HSEsol+SOC run on InSbGeTe4 (space group R3m), -2% biaxial strain in the (0001) plane (remark: doubtful: the gap is so narrow that the bands may be crossed or inverted) finished: theoretical direct gap E_g,dir = 0.461 eV
RS-DDH run on MgSc2GeN4 (space group #121), with the lattice vectors of MgSc2SiN4 finished: theoretical direct gap E_g,dir = 4.647 eV